Within HSE06 hybrid DFT, the neutral point defect Mn_Pt (site 3 of 5) in MnPt14Pd [P4/mmm] (supercell size: 32 atoms) is found to have a density of states within about 0.4 eV of the Fermi level of 0.629 states/eV per atom, a spin polarisation near the Fermi level of -31.93 %, a net spin moment of the cell of 26.77 μB and a largest spin moment on one atom of 4.331 μB.
Within r2SCAN meta-GGA, the point defect Pt_Rh (next to 6 Rh and 6 Ru) in Ru7Rh2Ni [P3m1] (25% Pt doping) is found to have a density of states within about 0.4 eV of the Fermi level of 1.010 states/eV per atom.
Within HSE06 hybrid DFT, Sc2Pt3Sn [P-3m1] is found to have a density of states within about 0.4 eV of the Fermi level of 0.378 states/eV per atom.
The neutral point defect V_Pd in L10 PdCd (supercell size: 32 atoms) was studied in DFT (PBEsol), where its density of states within about 0.4 eV of the Fermi level equals 0.294 states/eV per atom.